Simulation summary

Formula & Symmetry & Case & Method & Remark & Result \\
\hline
fluorite thorium dioxide & - & (1 1 0) surface plane, top layer a half layer of ThO2, then ThO2, from the bulk band edges & r²SCAN & - & ionization potential 5.51 eV \\
monoclinic Be2Si2As3P & C2 & oxygen-on-arsenic substitution, 2a (0, 0.24, 0) & r2SCAN with HSE06 band edges & - & transition level above valence band (+1/-1) 1.09 eV; transition level below conduction band (+1/-1) 0.51 eV \\
orthorhombic BaMn2O3 & Immm & (0 1 0) surface plane, top layer BaMn2O3, then BaMn2O3, from the bulk band edges & r2SCAN+U & - & electron affinity 1.73 eV \\
defect chalcopyrite ZnGa2Te4 & I-4 & Mg on Ga's site, site 2c at 0 0.5 0.25 & r2SCAN+rVV10 with HSE06 band edges & - & transition level above valence band (0/-1) 0.05 eV; transition level below conduction band (0/-1) 1.76 eV \\
Ti6PdAl3 & P21/m & neutral Pd vacancy, Pd-rich & r²SCAN & - & defect formation energy 2.97 eV \\
Ag0.625Cu0.375AlSe2 & I-42d & randomly mixed alloy & HSE06 & - & calculated band gap with spin-orbit coupling 2.17 eV; calculated gap bowing 0.40 eV \\
triclinic calcium arsenate fluoride & P-1 & (0 0 1) surface plane, top layer CaF, then As & r²SCAN & - & surface energy 1.69 J/m² \\
monoclinic Y3BiO3 & C2/m & chlorine-on-oxygen substitution, Wyckoff 4i, x = 0.06, y = 0, z = 0.19, growth conditions giving the defect its lowest formation energy & r2SCAN with HSE06 band edges & - & formation energy with Fermi level at valence band top (charge +1) 1.13 eV; formation energy with Fermi level at valence band top (charge 0) 1.32 eV; formation energy with Fermi level at valence band top (charge -1) 1.64 eV \\
tetragonal MgIn2SnAs4 & I-42m & hydrogen interstitial, under the most favorable growth conditions for the defect & r2SCAN+rVV10 with HSE06 band edges & - & formation energy with Fermi level at valence band top (charge +1) 0.96 eV; formation energy with Fermi level at valence band top (charge 0) 1.87 eV; formation energy with Fermi level at valence band top (charge -1) 2.92 eV \\
rhombohedral chromium(III) fluoride & R-3c & (01-12) surface plane, top layer a half layer of F, then F and Cr & r2SCAN+U & - & filled surface states above valence top 1.06 eV; empty surface states below conduction bottom 0.68 eV; tensile surface stress averaged over directions -0.1 N/m \\
trigonal CaMg2Bi2 & P-3m1 & vacancy on the calcium sublattice & r2SCAN+rVV10 with HSE06 band edges & - & transition level above valence band (0/-1) 0.01 eV; transition level below conduction band (0/-1) 1.10 eV; transition level above valence band (-1/-2) 0.06 eV; transition level below conduction band (-1/-2) 1.06 eV \\
tetragonal Eu3Ag2 & P4/mbm & (1 1 0) surface plane, top layer 2 Eu, then Eu & r²SCAN & - & work function 2.66 eV \\
ZrCr5P3 & P21/m & (001) surface, ending in Cr over Cr and P and, on the other side, ending in Zr over Cr & r²SCAN & - & mean surface energy 1.81 J/m²; mean tensile surface stress averaged over directions -0.6 N/m \\
trigonal Mg2Ga2Se2S3 & P-3m1 & - & r2SCAN+rVV10 & - & exfoliation energy 15.9 meV/Å²; exfoliation energy 22 meV/atom; layer ionisation energy 5.74 eV; layer electron affinity 3.53 eV; layer thickness between outermost nuclei 12.22 Å \\
monoclinic CsSbS2 & P21/c & (1 0 0) surface plane, top layer Sb, then S, from the bulk band edges & HSE06 & - & ionization potential 5.08 eV \\
trigonal Ba2(BO3)Br & P-3m1 & selenium-on-bromine substitution, under the most favorable growth conditions for the defect & r2SCAN with HSE06 band edges & further charges may be stable & formation energy with Fermi level in mid gap -0.20 eV \\